Computed values

cubic Al (Fm-3m), atomic C_ads on the (111) face, C* on the fcc site in the middle of the terrace (CN = 3 to terrace Al), one adsorbate per 8.5 Å step length, non-reconstructed (332) vicinal slab, 13.1 Å terraces, close-packed B-step with a triangular microfacet
functional: GGA-PBEsol
remark: not checked against measurements; on a coarse k-mesh; may be a saddle
energy relative to the most stable mid-terrace site: 0.57 eV